DFT results

1. MnSrO2I (#63): r2SCAN+U vibrational contribution to the free energy at 50 K 48 meV per atom, vibrational contribution to the free energy at 100 K 44 meV per atom, vibrational contribution to the free energy at 200 K 27 meV per atom, vibrational contribution to the free energy at 298 K 1 meV per atom, vibrational contribution to the free energy at 600 K -118 meV per atom, vibrational contribution to the free energy at 1000 K -334 meV per atom
2. CaCO3 (#150): DFT (r2SCAN) vibrational contribution to the free energy at 50 K 101 meV per atom, vibrational contribution to the free energy at 100 K 99 meV per atom, vibrational contribution to the free energy at 200 K 89 meV per atom, vibrational contribution to the free energy at 298 K 73 meV per atom, vibrational contribution to the free energy at 600 K -6 meV per atom, vibrational contribution to the free energy at 1000 K -161 meV per atom
3. NbGe (#198): DFT (r2SCAN) vibrational contribution to the free energy at 50 K 33 meV per atom, vibrational contribution to the free energy at 100 K 30 meV per atom, vibrational contribution to the free energy at 200 K 13 meV per atom, vibrational contribution to the free energy at 298 K -15 meV per atom, vibrational contribution to the free energy at 600 K -142 meV per atom, vibrational contribution to the free energy at 1000 K -370 meV per atom
4. YCuZnP2 (P3m1): DFT (r2SCAN) vibrational contribution to the free energy at 50 K 36 meV per atom, vibrational contribution to the free energy at 100 K 32 meV per atom, vibrational contribution to the free energy at 200 K 15 meV per atom, vibrational contribution to the free energy at 298 K -12 meV per atom, vibrational contribution to the free energy at 600 K -137 meV per atom, vibrational contribution to the free energy at 1000 K -362 meV per atom
5. CeSrK2Se4 (#10): r2SCAN+rVV10 vibrational contribution to the free energy at 50 K 21 meV per atom, vibrational contribution to the free energy at 100 K 16 meV per atom, vibrational contribution to the free energy at 200 K -9 meV per atom, vibrational contribution to the free energy at 298 K -46 meV per atom, vibrational contribution to the free energy at 600 K -203 meV per atom, vibrational contribution to the free energy at 1000 K -471 meV per atom
6. BiLaSr2O6 (#148): DFT (r2SCAN) vibrational contribution to the free energy at 50 K 48 meV per atom, vibrational contribution to the free energy at 100 K 45 meV per atom, vibrational contribution to the free energy at 200 K 31 meV per atom, vibrational contribution to the free energy at 298 K 7 meV per atom, vibrational contribution to the free energy at 600 K -104 meV per atom, vibrational contribution to the free energy at 1000 K -309 meV per atom
7. Sr2Ba2As2O (#139): r2SCAN+rVV10 vibrational contribution to the free energy at 50 K 24 meV per atom, vibrational contribution to the free energy at 100 K 17 meV per atom, vibrational contribution to the free energy at 200 K -9 meV per atom, vibrational contribution to the free energy at 298 K -46 meV per atom, vibrational contribution to the free energy at 600 K -204 meV per atom, vibrational contribution to the free energy at 1000 K -473 meV per atom
8. SrGaO(BO3) (Pccn): DFT (r2SCAN) vibrational contribution to the free energy at 50 K 85 meV per atom, vibrational contribution to the free energy at 100 K 83 meV per atom, vibrational contribution to the free energy at 200 K 73 meV per atom, vibrational contribution to the free energy at 298 K 57 meV per atom, vibrational contribution to the free energy at 600 K -27 meV per atom, vibrational contribution to the free energy at 1000 K -190 meV per atom